DFT results

Q: What does DFT (PBEsol) give for ThU3B8 (P6/mmm, #191)?
A: The PBEsol orientation-averaged coefficient of linear thermal expansion α at 300 K in the full quasiharmonic approximation is 5.7 10⁻⁶/K and the magnitude ratio of negative to positive mode contributions to the CTE at 300 K (PBEsol) is 0.0 %.

Task: estimate the DFT (PBEsol) result for Li4MgP2 (R3m, #160).
Answer: PBEsol orientation-averaged coefficient of linear thermal expansion α at 300 K in the full quasiharmonic approximation 27.3 10⁻⁶/K, magnitude ratio of negative to positive mode contributions to the CTE at 300 K (PBEsol) 0.0 % and squared average CLTE at 300 K multiplied by the bulk modulus at 0 K (DFT-PBEsol) 27.6 J/(m³ K²)